Computed values

| Crystal | Case | Theory | Remark | Shortest bond length Ru-Ru [Å] | Longest bond length Ru-Ru [Å] | Shortest bond length Ru-C (to the adsorbate) [Å] | Longest bond length Ru-C (to the adsorbate) [Å] |
|---|---|---|---|---|---|---|---|
| Ru(0001) with one hcp-bound O atom per four top-layer Ru atoms (2×2 periodicity) | surface Ru atom (bonded to 9 Ru, and to 2 C of the adsorbate; 1.1 Å below the adsorbate-free surface's top heavy atom; one of 2 alike) beside intact adsorbed benzaldehyde, coverage 0.99 × 10¹⁴ cm⁻² | r²SCAN+rVV10 | a bond of the surface opens | 2.62 | 2.77 | 2.38 | 2.46 |